Computed values

Compound, System, Method, Remark, Result
fluorine in-diffusion at the Ni-terminated δ-Ni2Si(100) surface, "lattice parameters ordered b < a < c, most weakly bound atom from the F adlayer of 5.7 atoms nm⁻² (3 per cell), remaining adatoms untouched on the surface, moving from its lowest-energy surface site down to its lowest-energy site at 0–2.15 Å depth", BEEF-vdW on rescaled rev-vdW-DF2 geometries, not checked against measurements; the saddle leads to a state with another adatom moved, overall ΔE‡ (no ZPE correction) 3.14 eV
fivefold site of ScF3(100), "ligand transfer F* + AlCl(CH3)2 → CH3* + AlFCl(CH3), which hands CH3 to a top Sc atom (originally bonded to 5 F; already with 1 CH3 in place of as many F), in-plane supercell area: 1.62 nm2", HSE06-D3(BJ)//r²SCAN+rVV10, r2SCAN+rVV10 missed its lab check on barriers; a higher saddle may lie on the way; a lower path may exist; other bonds change too; the product has a lower form, overall barrier including desorption (largest rise from any state to a later one) 3.96 eV
"surface-fluorinated β-Ga2O3(010), 11.6 F nm⁻²", "ligand transfer F* + AlCl3 → Cl* + AlFCl2, which hands Cl to a top Ga atom (originally bonded to 3 F and 2 O), in-plane supercell area: 1.37 nm2", HSE06-D3(BJ)//r²SCAN+rVV10, "r2SCAN+rVV10 missed its lab check on barriers; a higher saddle may lie on the way; a more strongly bound state lies off this path; the surface is metastable, as it has a lower form", overall barrier including desorption (largest rise from any state to a later one) 1.90 eV
near-surface diffusion of N away from the bulk in Al/Ni-terminated NiAl(110), "most weakly bound atom of a 10.0 atoms/nm² N adlayer (7 per cell), the rest remaining adsorbed, from its most stable site at a depth of 2.15–4.3 Å to its most stable subsurface site within 2.15 Å of the surface", r²SCAN+rVV10 on rescaled rev-vdW-DF2 geometries, "not checked against measurements; the layer reconstructs the surface, and other reconstructions may be lower", overall ΔE‡ (no ZPE correction) 0.05 eV
fluorinated m-HfO2(-111) with 18.3 F/nm², "ligand transfer F* + Al(C2H5)3 → C2H5* + AlF(C2H5)2, which hands C2H5 to a top Hf atom (originally bonded to 5 F and 3 O), in-plane supercell area: 1.31 nm2", RPBE//r²SCAN+rVV10, "r2SCAN+rVV10 missed its lab check on barriers; a higher saddle may lie on the way; a more strongly bound state lies off this path; the starting site has a lower form; the surface is metastable, as it has a lower form", overall barrier including desorption (largest rise from any state to a later one) 1.51 eV
inward diffusion of H at the Mo(100) surface, "1.3 H atoms/nm², from its most stable site on the surface to that up to 2.15 Å deep", rev-vdW-DF2, this method missed its lab check, overall ΔE‡ (no ZPE correction) 1.33 eV
TiN(111) with a full monolayer of NH in the next-layer N positions, "reaction N-H* + WF6 → N-WF5* + HF (first ligand exchange), 0.93 nm² simulation cell", r²SCAN+rVV10, "this method missed its lab check on barriers; a higher saddle may lie on the way; a lower path may exist; the path ends above the lowest product, and the step's own rise may be far lower", overall energy barrier including desorption (largest rise from any state to a later one) 2.06 eV
outward diffusion of N on Si-terminated TiSi2 (C49) (021), "axes a < c < b, the most weakly bound atom of an adsorbed layer of 4.9 N atoms/nm² (4 per cell), with the others left on the surface, from its most stable site up to 2.37 Å deep to that on the surface", rev-vdW-DF2, not checked against measurements; the real surface would probably be partly covered by its own adatoms, overall ΔE‡ (no ZPE correction) 0.62 eV; ZPE-corrected barrier minus uncorrected barrier -0.02 eV; preexponential factor A at 300 °C 6.8e+12 s⁻¹
hydrogen in-diffusion at the stepped Rh(211) surface, "most weakly bound atom of a 9.9 atoms/nm² H adlayer (7 per cell), the rest remaining adsorbed, from its most stable subsurface site within 2.15 Å of the surface to its most stable site at a depth of 2.15–4.3 Å", RPBE on rescaled rev-vdW-DF2 geometries, not checked against measurements, overall ΔE‡ (no ZPE correction) 0.44 eV
hydroxylated bixbyite In2O3(111) (3.4 bridging OH nm⁻²), "reaction OH* + AcOH → OAc* + H2O (surface group's replacement), 1.78 nm² simulation cell", ωB97M-V//r²SCAN+rVV10, not checked against measurements; no saddle was found; the barrier from the intact adsorbed state is unknown; the product isn't quite the equation's, overall energy barrier including desorption (largest rise from any state to a later one) 0.75 eV
outward diffusion of S at the Si-terminated NiSi2(111) surface, "2.0 S atoms/nm², from its most stable site up to 2.58 Å deep to that on the surface", rev-vdW-DF2, "not checked against measurements; a host atom moved far off its site; metastable, as a structure with a displaced host atom lies lower; the saddle leads to a state with a displaced host atom", overall ΔE‡ (no ZPE correction) 0.10 eV; ZPE-corrected barrier minus uncorrected barrier -0.03 eV; preexponential factor A at 300 °C 8.3e+12 s⁻¹
"fluorinated α-Al2O3(0001), with 10.2 F per nm²", "ligand transfer F* + SiCl(CH3)3 → Cl* + SiF(CH3)3, which hands Cl to a top Al atom (originally bonded to 2 O and 2 F), 1.37 nm² cell", rev-vdW-DF2//r²SCAN+rVV10, r2SCAN+rVV10 missed its lab check on barriers; a more strongly bound state lies off this path; the starting site has a lower form, overall barrier including desorption (largest rise from any state to a later one) 0.73 eV
inward diffusion of O at the Cu(100) surface, "the most weakly bound atom of an adsorbed layer of 5.1 O atoms/nm² (3 per cell), with the others left on the surface, from its most stable site on the surface to that up to 2.15 Å deep", RPBE on rescaled rev-vdW-DF2 geometries, not checked against measurements, overall ΔE‡ (no ZPE correction) 1.65 eV
ZnF2 surface with (110) orientation, "ligand transfer F* + SOCl2 → Cl* + SOFCl, which hands Cl to a top Zn atom (originally bonded to 5 F), in-plane supercell area: 1.65 nm2", ωB97M-V//r²SCAN+rVV10, r2SCAN+rVV10 missed its lab check on barriers; a lower path may exist; a more strongly bound state lies off this path, overall barrier including desorption (largest rise from any state to a later one) 0.84 eV
"Si(110), with one H on each top Si atom", "etch step (*Si)(*SiH)2SiH + Br(g) → (*Si)(*SiH)2Si• + HBr(g) (Br• taking H), 1.25 nm² cell", HSE06-D3(BJ)//r²SCAN+rVV10 with a CCSD(T) cluster correction, this method missed its lab check on barriers; no saddle was found; semilocal DFT tends to lower or remove radicals' barriers, "overall energy barrier (largest increase from any state to a subsequent one, including desorption) 0.13 eV"
β-ZrF4(100), "ligand transfer F* + Ga(NMe2)3 → NMe2* + GaF(NMe2)2, which hands NMe2 to a top Zr atom (originally bonded to 6 F), 1.54 nm² cell", rev-vdW-DF2//r²SCAN+rVV10, r2SCAN+rVV10 missed its lab check on barriers; a lower path may exist; a more strongly bound state lies off this path, overall barrier including desorption (largest rise from any state to a later one) 1.47 eV